Simulation summary

At the MS1 level, tetragonal CsRb$_2$KH$_4$ in P4/mmm, no. 123 shows a computed VBM–CBM gap of 2.88 eV.
According to DFT-r2SCAN, MgLu3O in Pm-3m (+3% biaxial strain in the (111) plane) has a computed VBM–CBM gap of 0.00 eV.
According to WC, RaMgPH in P3m1 (-0.5% biaxial strain in the (0001) plane) has a computed VBM–CBM gap of 1.86 eV.
According to DD-r2SCANH, CaNaClBr$_2$ in Cmcm, #63 has a computed VBM–CBM gap of 7.22 eV.
According to r2SCANh, MgSO$_4$ in Pmn2$_1$, #31 has a computed VBM–CBM gap of 7.65 eV.
At the DFT-HSE06 level, KCsH$_2$O$_2$ in P1, #1 shows a computed VBM–CBM gap of 5.08 eV.
At the HISS level, Ba$_3$NAs in P6$_3$/mmc, #194 shows a computed VBM–CBM gap of 1.79 eV.
At the HISS+SOC level, Au$_2$BaSi$_2$ in I4/mmm, #139 shows a computed VBM–CBM gap of 0.00 eV.